Density, by material and method

hexagonal Li2O2 (P63/mmc)
- calculated, DFT-HSE06: 2.38 g/cm³
- calculated, DFT-PBEsol: 2.383 g/cm³
- calculated, DFT-PBE: 2.296 g/cm³
- calculated, DFT-r2SCAN: 2.39 g/cm³
- calculated, PBE0: 2.38 g/cm³
- expt.: 2.31 g/cm³ (hexagonal, 298 K)
- expt.: 2.36 g/cm³ (given as specific gravity)

FeSb (P63/mmc)
- calculated, DFT-PBE: 8.32 g/cm³
- calculated, DFT-PBEsol: 8.825 g/cm³
- expt.: 8.05 g/cm³ (hexagonal, X-ray diffraction)

spinel CoIn2S4
- calculated, r2SCAN+rVV10: 4.73 g/cm³
- expt.: 4.62 g/cm³ (spinel, 298 K)
- expt.: 4.726 g/cm³ (spinel, X-ray density)

Mo2NiB2 (Immm)
- calculated, DFT (LDA): 9.131 g/cm³
- calculated, DFT-r2SCAN: 8.85 g/cm³
- calculated, DFT-PBE: 8.72 g/cm³
- calculated, DFT-PBEsol: 8.96 g/cm³
- expt.: 8.836 g/cm³
- expt.: 8.4 g/cm³